DFT results

According to DFT-PBEsol, Li6Ta2NbO6 (lithium tantalum niobium oxide) (P-31m) has a theoretical density of 7.356 g/cm3, a mean nearest-neighbour distance of 1.901 Å, a unit-cell edge length a of 5.078 Å, a c-axis lattice parameter of 5.988 Å, an average distance between Ta and its 6 nearest neighbours of 2.292 Å and an average distance between Nb and its 6 nearest neighbours of 2.313 Å.
According to DFT-PBEsol, Sn3GeSi4C8 (R3m) has a theoretical density of 5.268 g/cm3, a mean nearest-neighbour distance of 1.936 Å, a unit-cell edge length a of 6.563 Å, a c-axis lattice parameter of 16.15 Å, an average distance between Sn and its 4 nearest neighbours of 2.110 Å and an average distance between Ge and its 4 nearest neighbours of 1.994 Å.
At the DFT-PBEsol level, Hg4Se3S (P-43m) shows a theoretical density of 7.938 g/cm3, a mean nearest-neighbour distance of 2.597 Å, a unit-cell edge length a of 6.074 Å, an average distance between S and its 4 nearest neighbours of 2.564 Å and an average distance between Se and its 4 nearest neighbours of 2.653 Å.
At the DFT-PBEsol level, ordered InSe0.5S0.5 (Pmn21) shows a theoretical density of 5.785 g/cm3, a mean nearest-neighbour distance of 2.568 Å, a unit-cell edge length a of 4.038 Å, a lattice parameter b of 4.465 Å, a c-axis lattice parameter of 10.85 Å and an average distance between S and its 3 nearest neighbours of 2.569 Å.